DFT results

Cu7Ag [Cmmm]
functional: r2SCAN meta-GGA
V<sub>zz</sub>(Ag): 0.84 ×10²¹ V/m²
EFG asymmetry (Ag): 0.32

Cs<sub>2</sub>ThSe<sub>3</sub> [C2/m]
functional: r2SCAN+rVV10
V<sub>zz</sub>(Th): -1.54 ×10²¹ V/m²
EFG asymmetry (Th): 0.45
absolute value of eQV_zz/h at the thorium nucleus: 116 MHz
highest zero-field quadrupole resonance frequency of the Th nuclei: 33.5 MHz

Tb<sub>2</sub>FeGa<sub>8</sub> [P4/mmm]
functional: r2SCAN meta-GGA
V<sub>zz</sub>(Fe): 0.80 ×10²¹ V/m²
EFG asymmetry (Fe): 0.00

Mg<sub>3</sub>In<sub>4</sub>Ga [C2/m]
functional: r2SCAN meta-GGA
V<sub>zz</sub>(Ga): -8.28 ×10²¹ V/m²
EFG asymmetry (Ga): 0.19
absolute value of eQV_zz/h at the gallium nucleus: 34.2 MHz
highest zero-field quadrupole resonance frequency of the Ga nuclei: 17.2 MHz

MgZn<sub>4</sub>Al [F-43m]
functional: r2SCAN meta-GGA
V<sub>zz</sub>(Mg): 0.00 ×10²¹ V/m²
V<sub>zz</sub>(Zn): -2.00 ×10²¹ V/m²
EFG asymmetry (Zn): 0.00
absolute value of eQV_zz/h at the zinc nucleus: 5.90 MHz
highest zero-field quadrupole resonance frequency of the Zn nuclei: 1.77 MHz
V<sub>zz</sub>(Al): 0.00 ×10²¹ V/m²

Na3VSe4 [P-43m]
functional: r2SCAN+rVV10
V<sub>zz</sub>(Na): -0.99 ×10²¹ V/m²
EFG asymmetry (Na): 0.00
absolute value of eQV_zz/h at the sodium nucleus: 2.50 MHz
highest zero-field quadrupole resonance frequency of the Na nuclei: 1.25 MHz
V<sub>zz</sub>(V): 0.00 ×10²¹ V/m²
V<sub>zz</sub>(Se): 5.97 ×10²¹ V/m²

Hf(SeO<sub>3</sub>)<sub>2</sub> (hafnium(IV) selenite) [R3]
functional: r2SCAN+rVV10
V<sub>zz</sub>(Hf): -14.5 ×10²¹ V/m²
EFG asymmetry (Hf): 0.00
absolute value of eQV_zz/h at the hafnium nucleus: 1178 MHz
highest zero-field quadrupole resonance frequency of the Hf nuclei: 252 MHz

C8H13NO6 [P21]
functional: r2SCAN+rVV10
V<sub>zz</sub>(N): -3.34 ×10²¹ V/m²
EFG asymmetry (N): 0.05
absolute value of eQV_zz/h at the nitrogen nucleus: 1.65 MHz
highest zero-field quadrupole resonance frequency of the N nuclei: 1.26 MHz

Ca<sub>5</sub>Al<sub>2</sub>Si<sub>3</sub>O<sub>14</sub> [C2/c]
functional: r2SCAN meta-GGA
V<sub>zz</sub>(Al): -0.28 ×10²¹ V/m²
EFG asymmetry (Al): 0.30
absolute value of eQV_zz/h at the aluminum nucleus: 0.985 MHz
highest zero-field quadrupole resonance frequency of the Al nuclei: 0.291 MHz

BaMoRuP<sub>2</sub> [I-4m2]
functional: r2SCAN meta-GGA
V<sub>zz</sub>(P): 2.65 ×10²¹ V/m²
EFG asymmetry (P): 0.70

ilmenite-type TiSnO<sub>3</sub> [R-3]
functional: r2SCAN+rVV10
V<sub>zz</sub>(O): 5.05 ×10²¹ V/m²
EFG asymmetry (O): 0.30
absolute value of eQV_zz/h at the oxygen nucleus: 3.13 MHz
highest zero-field quadrupole resonance frequency of the O nuclei: 0.922 MHz

La<sub>6</sub>C<sub>2</sub>NS<sub>3</sub> [C2/m]
functional: r2SCAN meta-GGA
V<sub>zz</sub>(C): 0.43 ×10²¹ V/m²
EFG asymmetry (C): 0.01
V<sub>zz</sub>(N): 0.33 ×10²¹ V/m²
EFG asymmetry (N): 0.13
absolute value of eQV_zz/h at the nitrogen nucleus: 0.163 MHz
highest zero-field quadrupole resonance frequency of the N nuclei: 0.127 MHz